Computed values

According to PBEsol, antiperovskite Y3InC (biaxially strained by +1.2% in the (110) plane) has a calculated band gap of 0.00 eV.
According to PBE, 3C-SiC has a calculated band gap of 1.36 eV. When it is measured, the band gap is 2.4 eV (3C, 300 K).